{"compound": "tetragonal Ba2TiSnO6", "space_group": "P4/mmm", "system": "-2% biaxial strain in the (001) plane", "method": "PET-OMAD-S (machine-learned potential)", "cell volume per atom [Å³/atom]": 13.0}
{"compound": "hexagonal Co3Zn2O8", "space_group": "P63mc", "method": "GGA-PBEsol", "cell volume per atom [Å³/atom]": 9.7}